{"formula": "wurtzite aluminum nitride", "sg": "P6_3mc", "case": "Ge_Al-Hf_Al complex, charge +1, spin 1/2, about C1 symmetry, nucleus: Al with 4 N at 1.87 to 1.90 Å, 3.15 Å from the atom with the most spin", "xc": "DD-PBE0 on HSE06 geometries", "remark": "this charge is never the stable one", "²⁷Al CQ [MHz]": -2.80, "spin-up minus spin-down electron count in the atom's Voronoi cell [electrons]": 0.010}
{"formula": "α-alumina", "case": "substitutional vanadium on the aluminum site, charge +1, spin 1/2, about C1 symmetry, nucleus: Al with 6 O at 1.85 to 1.96 Å, 3.28 Å from the atom with the most spin", "xc": "DFT-HSE06", "remark": "the sign means little, as η is near 1", "²⁷Al CQ [MHz]": -1.44, "ηQ": 0.96}